First-principles data

ωB97X-D3(BJ) run on gas-phase protolysis MnCp2 + HCl → MnCpCl + CpH finished: length of the newly formed Mn–Cl bond in the first product = 2.21 Å, first-product Mayer bond order for the newly created Mn–Cl bond = 0.99, q_Mn (Hirshfeld, product 1) = 0.42 e, length of the newly formed H–C bond in the second product = 1.11 Å, MBO(H–C) for the new bond in the second product = 0.92